compound  space group  system  functional  remark  result
Si  Fd-3m  ordered alloy with Se on 1 of 16 Si sites, neutral Si15Se cell of symmetry F-43m, in shear on (111) along [11-2], other stresses relaxed  DFT (r2SCAN)  -  strain energy at 1.4% shear strain 0.4 meV per atom; strain energy at 3.5% shear strain 2.7 meV per atom; strain energy at 7% shear strain 10.0 meV per atom; strain energy at 10.5% shear strain 20.9 meV per atom; strain energy at 14% shear strain 35.6 meV per atom; strain energy at 17.5% shear strain 54.0 meV per atom
AlN (aluminum nitride)  P63mc  ordered alloy with Y substituting for 1 of 2 Al atoms, wurtzite-derived AlYN2 cell in P3m1, no net charge, (0001) planes fully occupied by yttrium, shear loading along [-12-10] on (10-10), relaxed so that only the applied shear stress remains  DFT (r2SCAN)  -  strain energy at 15.7% shear strain 47.7 meV per atom; strain energy at 17.5% shear strain 56.0 meV per atom; strain energy at 21% shear strain 70.3 meV per atom
RuAl (ruthenium aluminide)  Pm-3m  under (123)[11-1] shear, all other stress components relaxed  DFT (r2SCAN)  run without spin, though a magnetic state lies lower at the highest stress; past the first instability in r2SCAN  strain energy at 21% shear strain 188.8 meV per atom; strain energy at 24.5% shear strain 248.4 meV per atom; strain energy at 26% shear strain 274.1 meV per atom; strain energy at 28% shear strain 309.6 meV per atom; strain energy at 31.5% shear strain 368.8 meV per atom
Ga2O3 (gallia)  C2/m  β-Ga2O3 type, a > c > b, monoclinic angle 104°, [100] tension, other stress components relaxed  DFT (r2SCAN)  -  deformation energy ΔE at 11.2% strain in tension 53.6 meV per atom; deformation energy ΔE at 12.5% strain in tension 62.3 meV per atom
BN  F-43m  in tension along [100], other stresses relaxed  DFT (r2SCAN)  -  deformation energy ΔE at 1% strain in tension 1.4 meV per atom; deformation energy ΔE at 2.5% strain in tension 8.7 meV per atom; deformation energy ΔE at 5% strain in tension 34.4 meV per atom; deformation energy ΔE at 7.5% strain in tension 76.8 meV per atom; deformation energy ΔE at 10% strain in tension 135.2 meV per atom; deformation energy ΔE at 12.5% strain in tension 208.7 meV per atom
MgO (magnesia)  Fm-3m  [111] tensile deformation with full transverse and shear relaxation  DFT (r2SCAN)  -  deformation energy ΔE at 15% strain in tension 217.0 meV per atom
SiC (silicon carbide)  F-43m  [110] tensile deformation with full transverse and shear relaxation  DFT (r2SCAN)  -  deformation energy ΔE at 30% strain in tension 744.1 meV per atom; deformation energy ΔE at 32.5% strain in tension 825.2 meV per atom; deformation energy ΔE at 35% strain in tension 904.7 meV per atom; deformation energy ΔE at 37.5% strain in tension 982.1 meV per atom
GaN (gallium(III) nitride)  P63mc  WZ, isotropic in-plane tensile strain in (10-10), out-of-plane σzz = 0  DFT (r2SCAN)  -  strain energy at 0.8% biaxial strain 1.7 meV per atom; strain energy at 2% biaxial strain 10.9 meV per atom; strain energy at 4% biaxial strain 42.9 meV per atom; strain energy at 6% biaxial strain 93.4 meV per atom; strain energy at 8% biaxial strain 160.1 meV per atom; strain energy at 10% biaxial strain 239.9 meV per atom